Calculated properties

Task: estimate the GGA-PBE result for the (10-10) surface of PtZnSn2 [P-3m1] (3.8 Å film).
Answer: average nearest-neighbor distance ⟨d_NN⟩ 2.656 Å, film thickness t from the outermost nuclear positions 1.999 Å and minimum interatomic distance 2.616 Å

Q: What does LDA give for the (0 0 1) facet of karrooite (magnesium dititanate) [Cmcm] (14.8 Å film)?
A: The average nearest-neighbor distance ⟨d_NN⟩ is 1.846 Å, the film thickness t from the outermost nuclear positions is 13.80 Å and the minimum interatomic distance is 1.674 Å.

Q: What does GGA-PBE give for the (1 0 1) facet of Co2SrAs2 [I4/mmm] (11.3 Å film)?
A: The average nearest-neighbor distance ⟨d_NN⟩ is 2.458 Å, the film thickness t from the outermost nuclear positions is 10.22 Å and the minimum interatomic distance is 2.224 Å.

Q: What does GGA-PBEsol give for the (1 0 0) facet of ordered InTe0.5S0.5 [Pmn21] (6.3 Å film)?
A: The average nearest-neighbor distance ⟨d_NN⟩ is 2.596 Å, the film thickness t from the outermost nuclear positions is 4.813 Å and the minimum interatomic distance is 2.373 Å.

Q: What does GGA-PBEsol give for the (0 1 0) facet of NiRuGe2 [Pmc21] (12.3 Å film)?
A: The average nearest-neighbor distance ⟨d_NN⟩ is 2.372 Å, the film thickness t from the outermost nuclear positions is 11.28 Å and the minimum interatomic distance is 2.338 Å.

Task: estimate the GGA-PBEsol result for the (0 1 0) facet of ordered CsK0.5Rb0.5S3 [Cm] (7.6 Å film).
Answer: average nearest-neighbor distance ⟨d_NN⟩ 2.537 Å, film thickness t from the outermost nuclear positions 6.859 Å and minimum interatomic distance 2.058 Å

Q: What does GGA-PBEsol give for the (1 1 0) facet of Heusler AlMn2V [Fm-3m] (6.1 Å film) (remark: doubtful)?
A: The average nearest-neighbor distance ⟨d_NN⟩ is 2.452 Å, the film thickness t from the outermost nuclear positions is 4.431 Å and the minimum interatomic distance is 2.420 Å.

Task: estimate the r²SCAN result for the (0 1 0) facet of nickel monosilicide (NiSi) [Pmmn] (8.1 Å film).
Answer: average nearest-neighbor distance ⟨d_NN⟩ 2.296 Å, film thickness t from the outermost nuclear positions 6.431 Å and minimum interatomic distance 2.261 Å

Task: estimate the GGA-PBEsol result for the (1 1 0) facet of AlZnMn2 [P4/mmm] (3.8 Å film).
Answer: average nearest-neighbor distance ⟨d_NN⟩ 2.559 Å, film thickness t from the outermost nuclear positions 2.155 Å and minimum interatomic distance 2.555 Å

Q: What does GGA-PBEsol give for the (0001) facet of Mg2Au3 [P-3m1] (11.2 Å film)?
A: The average nearest-neighbor distance ⟨d_NN⟩ is 2.694 Å, the film thickness t from the outermost nuclear positions is 8.982 Å and the minimum interatomic distance is 2.653 Å.

Q: What does r2SCAN+D3(BJ) give for a sheet of BiSbSe3 [R3m] (1 layer)?
A: The average nearest-neighbor distance ⟨d_NN⟩ is 2.854 Å, the thickness d from the bottommost to the topmost atom is 6.938 Å and the lattice parameter along the a axis is 4.071 Å.

Q: What does GGA-PBEsol give for the (11-20) facet of AlBN2 [P3m1] (4.3 Å film)?
A: The average nearest-neighbor distance ⟨d_NN⟩ is 1.576 Å, the film thickness t from the outermost nuclear positions is 3.074 Å and the minimum interatomic distance is 1.430 Å.

Q: What does GGA-PBEsol give for a (10-10) thin film of tantalum hemicarbide (Ta2C) (about 11 Å thick, with Nb for the outermost Ta)?
A: The average nearest-neighbor distance ⟨d_NN⟩ is 2.146 Å, the thickness d from the bottommost to the topmost atom is 9.381 Å and the substituent–host NN distance in the slab is 2.095 Å.

Task: estimate the GGA-PBE result for the (0 0 1) facet of perovskite lanthanum lutetium oxide (8.7 Å film).
Answer: average nearest-neighbor distance ⟨d_NN⟩ 2.206 Å, film thickness t from the outermost nuclear positions 7.462 Å and minimum interatomic distance 2.098 Å

Task: estimate the GGA-PBE result for the (11-20) facet of CuPt-ordered In0.5Al0.5P (4.0 Å film).
Answer: average nearest-neighbor distance ⟨d_NN⟩ 2.367 Å, film thickness t from the outermost nuclear positions 2.655 Å and minimum interatomic distance 2.310 Å

Task: estimate the GGA-PBEsol result for the (0 1 0) facet of magnesium orthosilicate (Mg2SiO4) [Pbam] (8.8 Å film).
Answer: average nearest-neighbor distance ⟨d_NN⟩ 1.839 Å, film thickness t from the outermost nuclear positions 7.500 Å and minimum interatomic distance 1.718 Å

Task: estimate the GGA-PBE result for the (0 1 0) facet of monoclinic zirconia [P21/c] (7.9 Å film).
Answer: average nearest-neighbor distance ⟨d_NN⟩ 2.030 Å, film thickness t from the outermost nuclear positions 6.845 Å and minimum interatomic distance 1.935 Å

Q: What does GGA-PBE give for the (1 0 1) facet of bismuth oxyselenide (Bi2O2Se) [I4/mmm] (11.2 Å film)?
A: The average nearest-neighbor distance ⟨d_NN⟩ is 2.367 Å, the film thickness t from the outermost nuclear positions is 9.783 Å and the minimum interatomic distance is 2.182 Å.

Q: What does GGA-PBEsol give for the (0 1 0) facet of InLiF4 [Pbcn] (11.7 Å film)?
A: The average nearest-neighbor distance ⟨d_NN⟩ is 1.958 Å, the film thickness t from the outermost nuclear positions is 10.47 Å and the minimum interatomic distance is 1.883 Å.

Task: estimate the GGA-PBE result for the (0 1 0) facet of Sn8AuPd [C222] (11.7 Å film).
Answer: average nearest-neighbor distance ⟨d_NN⟩ 2.818 Å, film thickness t from the outermost nuclear positions 8.665 Å and minimum interatomic distance 2.780 Å

Task: estimate the GGA-PBE result for the (1 1 0) facet of niobium carbide (NbC) [F-43m] (3.4 Å film).
Answer: average nearest-neighbor distance ⟨d_NN⟩ 2.009 Å, film thickness t from the outermost nuclear positions 1.740 Å and minimum interatomic distance 2.009 Å

Task: estimate the GGA-PBE result for the (0 0 1) facet of B33 NiZr [Cmcm] (10.2 Å film).
Answer: average nearest-neighbor distance ⟨d_NN⟩ 2.592 Å, film thickness t from the outermost nuclear positions 7.989 Å and minimum interatomic distance 2.566 Å

Q: What does GGA-PBEsol give for the (110) surface of FeCoB [Fmmm] (5.3 Å film)?
A: The average nearest-neighbor distance ⟨d_NN⟩ is 2.037 Å, the film thickness t from the outermost nuclear positions is 4.657 Å and the minimum interatomic distance is 1.971 Å.

Q: What does GGA-PBEsol give for the (0 1 0) facet of ordered Hg0.4Zn0.6S0.8Se0.2 [Imm2] (7.9 Å film)?
A: The average nearest-neighbor distance ⟨d_NN⟩ is 2.338 Å, the film thickness t from the outermost nuclear positions is 6.598 Å and the minimum interatomic distance is 2.266 Å.